Within LDA, tetragonal CoAgAl2 in P4/mmm (FM ordering) is found to have an enthalpy of formation of -0.39 eV atom⁻¹. trigonal Y3Sc2AlN6 in P3m1 was studied in PET-OMat-S (machine-learned potential), where its enthalpy of formation equals -1.64 eV atom⁻¹. Within PBE+D3(BJ), TiSeTe in R3m is found to have an enthalpy of formation of -0.80 eV atom⁻¹. Sc2Ge2Te5 in P-3m1 was studied in rev-vdW-DF2, where its enthalpy of formation equals -0.70 eV atom⁻¹. hexagonal Sc5C3N in P6_3mc was studied in PBE (remark: doubtful: it includes the strain energy of another functional's geometry), where its enthalpy of formation equals -0.69 eV atom⁻¹. orthorhombic Sn4C3Ge in Amm2 was studied in PBE, where its enthalpy of formation equals 0.80 eV atom⁻¹. Within PET-OMat-S (machine-learned potential), orthorhombic ordered VSn0.5Ge0.5 in Pmmm is found to have an enthalpy of formation of 0.13 eV atom⁻¹. AlB4P5 in Cm was studied in PET-OMat-S (machine-learned potential), where its enthalpy of formation equals -0.32 eV atom⁻¹. Within LDA, GaSb in Fm-3m (remark: doubtful: it includes the strain energy of another functional's geometry) is found to have an enthalpy of formation of 0.04 eV atom⁻¹. Experiment gives GaSb (F-43m) a formation enthalpy of -41.8 kJ/mol, or -0.217 eV/atom (298 K). Within PBE, tetragonal ordered W0.5Mo0.5B in I-4m2 (remark: doubtful: it includes the strain energy of another functional's geometry) is found to have an enthalpy of formation of -0.45 eV atom⁻¹. Within r2SCAN+rVV10, trigonal SnTi2CGe2 in P3m1 (remark: doubtful: it includes the strain energy of another functional's geometry) is found to have an enthalpy of formation of 0.20 eV atom⁻¹. Within PET-OMat-S (machine-learned potential), orthorhombic PtAg3 in Pnnm is found to have an enthalpy of formation of -0.01 eV atom⁻¹. PdAu2In2Sb in P-4m2 was studied in LDA, where its enthalpy of formation equals -0.10 eV atom⁻¹. trigonal TaSn2Te6 in P-3m1 was studied in LDA (remark: doubtful: it includes the strain energy of another functional's geometry), where its enthalpy of formation equals -0.12 eV atom⁻¹. Within r2SCAN+rVV10, orthorhombic InAlBN3 in Cmcm (remark: doubtful: it includes the strain energy of another functional's geometry) is found to have an enthalpy of formation of -0.53 eV atom⁻¹. Within PBE, monoclinic ordered CdS0.25Te0.75 in Pm (remark: doubtful: it includes the strain energy of another functional's geometry) is found to have an enthalpy of formation of -0.36 eV atom⁻¹. Within WC, tetragonal Fe6CoPtNi2 in P4mm (remark: doubtful: it includes the strain energy of another functional's geometry) is found to have an enthalpy of formation of 0.00 eV atom⁻¹. Within TPSS, trigonal Hf2MoN3 in P-3m1 (remark: doubtful: it includes the strain energy of another functional's geometry) is found to have an enthalpy of formation of -1.29 eV atom⁻¹. Within PBE, cubic CoTi2 in Fm-3m is found to have an enthalpy of formation of -0.05 eV atom⁻¹. Within PET-OMat-S (machine-learned potential), tetragonal Ti3V3Tl2C2 in P-4m2 is found to have an enthalpy of formation of -0.25 eV atom⁻¹. Within PET-OMat-S (machine-learned potential), Mg2RuRhNi4C2 in I4/mmm is found to have an enthalpy of formation of -0.18 eV atom⁻¹. Within PBE+D3, CdI2-type SiS2 in P-3m1 (remark: doubtful: it includes the strain energy of another functional's geometry) is found to have an enthalpy of formation of -0.66 eV atom⁻¹. In the lab, SiS2 (Ibam) shows a formation enthalpy of -250.6 kJ/mol (298 K). hexagonal iron(II) sulfide in P-62c was studied in rev-vdW-DF2, where its enthalpy of formation equals -0.45 eV atom⁻¹. In experiments on FeS (pyrrhotite), the formation enthalpy is -100.96 kJ/mol (298.15 K). tetragonal FeCu3 in P4/mmm was studied in PBE (remark: doubtful: it includes the strain energy of another functional's geometry), where its enthalpy of formation equals 0.21 eV atom⁻¹. Within LAK, tetragonal Sr2Co2O5 in P4/mmm (remark: doubtful: it includes the strain energy of another functional's geometry) is found to have an enthalpy of formation of -2.20 eV atom⁻¹. hexagonal Sr2CoIn3 in P6_3/mmc was studied in PBE, where its enthalpy of formation equals -0.20 eV atom⁻¹. rhombohedral Nb3MoS8 in R3m was studied in PBE+D3(BJ), where its enthalpy of formation equals -1.14 eV atom⁻¹. cubic Al3Te4 in Fd-3m was studied in r2SCAN+D4 (remark: doubtful: it includes the strain energy of another functional's geometry), where its enthalpy of formation equals -0.38 eV atom⁻¹. hexagonal Sc2Ni2N3Cl3 in P-6m2 was studied in PET-OMat-S (machine-learned potential), where its enthalpy of formation equals -0.66 eV atom⁻¹. Within SevenNet-0 (machine-learned potential), monoclinic ordered Sn0.5Si0.5O2 in P2_1 is found to have an enthalpy of formation of -2.08 eV atom⁻¹. Within LDA, tetragonal copper gallium diselenide in I4_1/amd is found to have an enthalpy of formation of -0.27 eV atom⁻¹. Experimentally, CuGaSe2 (I-42d) has a formation enthalpy of -316.6 kJ/mol, or -0.8203 eV/atom. monoclinic ordered PtSi0.25Ge0.75 in Pm was studied in MS2 (remark: doubtful: it includes the strain energy of another functional's geometry), where its enthalpy of formation equals -0.52 eV atom⁻¹.